Calculated properties

gas-phase proton-transfer reaction MoCl$_{2}$F$_{3}$ + HF → MoClF$_{4}$ + HCl | ωB97M-V//ωB97X-D3(BJ) (remark: this method missed its lab check on transition metals' reaction enthalpies) | H(products) − H(reactants) at 298 K -11.7 kJ mol⁻¹ | reaction Gibbs free energy (T = 100 °C, p = 1 bar) -10.9 kJ mol⁻¹ | reaction Gibbs free energy (T = 200 °C, p = 1 bar) -10.7 kJ mol⁻¹ | reaction Gibbs free energy (T = 300 °C, p = 1 bar) -10.5 kJ mol⁻¹ | reaction Gibbs free energy (T = 400 °C, p = 1 bar) -10.3 kJ mol⁻¹
bimolecular gas-phase insertion step SiCl$_{2}$ + IrH(CO)$_{4}$ → Ir(SiHCl$_{2}$)(CO)$_{4}$ | PW6B95-D3(BJ)//ωB97X-D3(BJ) (remark: the same calculation in ωB97M-V missed its lab check on transition metals' reaction enthalpies) | H(products) − H(reactants) at 298 K -182.1 kJ mol⁻¹
gas-phase ligand exchange Ni(CH2CHCH2)Cp + Al(C2H5)3 → Ni(C2H5)Cp + Al(CH2CHCH2)(C2H5)2 | PBE0-D3(BJ)//ωB97X-D3(BJ) (remark: not checked against measurements) | H(products) − H(reactants) at 298 K 81.9 kJ mol⁻¹
reaction of IrCl(CO)3 with HI to form IrI(CO)3 and HCl in the gas phase | ωB97M-V//ωB97X-D3(BJ) (remark: this method missed its lab check on transition metals' reaction enthalpies) | H(products) − H(reactants) at 298 K -33.5 kJ mol⁻¹ | reaction Gibbs free energy (T = 100 °C, p = 1 bar) -31.5 kJ mol⁻¹ | reaction Gibbs free energy (T = 200 °C, p = 1 bar) -30.7 kJ mol⁻¹ | reaction Gibbs free energy (T = 300 °C, p = 1 bar) -30.0 kJ mol⁻¹ | reaction Gibbs free energy (T = 400 °C, p = 1 bar) -29.2 kJ mol⁻¹
vapor-phase conversion of Rh(CH$_{2}$CHCH$_{2}$)(CO)$_{2}$ and N$_{2}$O to RhO(CH$_{2}$CHCH$_{2}$)(CO)$_{2}$ and N$_{2}$ via oxygen transfer | r2SCAN-D4//ωB97X-D3(BJ) (remark: the same calculation in ωB97M-V missed its lab check on transition metals' reaction enthalpies; a species has a lower, rearranged form) | H(products) − H(reactants) at 298 K 48.2 kJ mol⁻¹
the gas-phase oxidative addition RhCl(CO) + H2S → RhH(SH)Cl(CO) | CCSD(T)//ωB97X-D3(BJ) (remark: the same calculation in ωB97M-V missed its lab check on transition metals' reaction enthalpies) | H(products) − H(reactants) at 298 K -120.0 kJ mol⁻¹
gas-phase abstraction Rh(MeCp)(chd) + Cl → Rh(cyclo[CH2CHCHCHCHCH])(MeCp) + HCl, chd: 1,3-cyclohexadiene | ωB97M-V//ωB97X-D3(BJ) (remark: this method missed its lab check on transition metals' reaction enthalpies) | H(products) − H(reactants) at 298 K -93.0 kJ mol⁻¹ | reaction Gibbs free energy (T = 100 °C, p = 1 bar) -106.4 kJ mol⁻¹ | reaction Gibbs free energy (T = 200 °C, p = 1 bar) -110.1 kJ mol⁻¹ | reaction Gibbs free energy (T = 300 °C, p = 1 bar) -113.8 kJ mol⁻¹ | reaction Gibbs free energy (T = 400 °C, p = 1 bar) -117.4 kJ mol⁻¹
gas-phase formation of HfH$_{4}$ and BH$_{2}$Cl from HfH$_{3}$Cl and BH$_{3}$ via ligand exchange | PBE0-D3(BJ)//ωB97X-D3(BJ) (remark: not checked against measurements) | H(products) − H(reactants) at 298 K 121.8 kJ mol⁻¹